DFT results

Q: What does r²SCAN give for Cr₂Sr₆Li₂ON₈ [No. 2]?
A: The distance to the next valence band is 0.03 eV.

Q: What does r²SCAN give for Zn₄PtSr [No. 187]?
A: The unscreened plasma energy of free electrons is 5.63 eV, the least unscreened plasma energy over polarisations is 4.75 eV, the lowest plasmon is 11.38 eV, the plasmonic quality −ε1/ε2 at 633 nm is 0.87, the sunlight absorbed by an opaque piece is 29 % and the daylight through a 10 nm film is 35 %.

Task: estimate the r2SCAN+rVV10 result for IrInSe₃ [No. 148].
Answer: electrons per atom (filled shells, In 5s) 1.1, band centre from the valence band top (filled shells, In 5s) -5.54 eV, electrons per atom (filled shells, In 5p) 1.6, electrons per atom (filled shells, Ir 5d) 7.7, band centre from the valence band top (filled shells, Ir 5d) -2.40 eV and electrons per atom (filled shells, Se 4p) 4.4

Task: estimate the r²SCAN result for Ga₂Au₂MgY [No. 164] (remark: metallic, and in good metals electrons carry most of the heat).
Answer: bulk over shear modulus 2.47, longitudinal sound speed 3.94 km/s, transverse sound speed 2.02 km/s, mean sound speed 2.26 km/s, Debye temperature 252 K and minimum lattice thermal conductivity 0.62 W/(m K)

Task: estimate the r²SCAN result for CuAgF₃ [No. 15].
Answer: energy of formation -1.6 eV/atom

Task: estimate the r2SCAN+U result for zinc chromite (ZnCr₂O₄) [No. 1].
Answer: mean Bader charge (Zn) 1.34 e, mean Bader charge (Cr) 1.85 e and mean Bader charge (O) -1.26 e

Task: estimate the r²SCAN result for NiCo₃Mn₄ [No. 123].
Answer: unscreened plasma energy of free electrons 4.08 eV, least unscreened plasma energy over polarisations 4.02 eV, lowest plasmon 15.44 eV, sunlight absorbed by an opaque piece 44 %, daylight through a 10 nm film 24 % and width of hyperbolic range 0.00 eV

Task: estimate the r²SCAN result for YbPrS₃ [No. 63].
Answer: nearest neighbours (Yb–S) 2.62 Å and nearest neighbours (Pr–S) 2.83 Å

Q: What does r2SCAN + spin-orbit coupling give for BaCaMgAs2 [Cmc21]?
A: The valence spin splitting is 22 meV, the valence spin splitting coefficient α is 0.31 eV Å and the conduction spin splitting is 0.00 meV.

Task: estimate the r²SCAN result for LaPd2Si [Cmcm].
Answer: mean Bader charge (La) 1.52 e, mean Bader charge (Pd) -0.82 e and mean Bader charge (Si) 0.12 e

Q: What does r²SCAN give for Ce₂S₃F [No. 72]?
A: The electrons per atom (filled shells, Ce 5d) is 1.6, the band centre from the Fermi level (filled shells, Ce 5d) is -3.41 eV, the electrons per atom (filled shells, Ce 4f) is 1.0, the band centre from the Fermi level (filled shells, Ce 4f) is -0.97 eV, the electrons per atom (filled shells, S 3p) is 4.5 and the band centre from the Fermi level (filled shells, S 3p) is -2.50 eV.

Task: estimate the r2SCAN+U result for VAlCa₂O₅ [No. 8].
Answer: electron density of states mass 8.7 m_e, effective density of conduction states at 300 K 6.5e+20 per cm³, distance to the next conduction band of its spin 0.04 eV, hole mass 4.4 m_e, hole density of states mass 8.2 m_e and effective density of valence states at 300 K 5.9e+20 per cm³

Q: What does r²SCAN give for Rh₆VZr [No. 123]?
A: The colour CIELAB (L*) is 86, the colour CIELAB (a*) is 1, the colour CIELAB (b*) is 5 and the colour CIELAB (C*) is 5.

Task: estimate the r²SCAN result for Sn₂Au₃Ti₄ [No. 12].
Answer: mean Bader charge (Ti) 1.19 e, mean Bader charge (Au) -1.30 e and mean Bader charge (Sn) -0.41 e

Q: What does r²SCAN give for MgCaSe₂ [No. 166]?
A: The mean electron mass is 0.45 m_e.

Q: What does r²SCAN give for In₃Sr₅ [No. 140]?
A: The nearest neighbours (In–In) is 2.82 Å and the nearest neighbours (Sr–In) is 3.53 Å.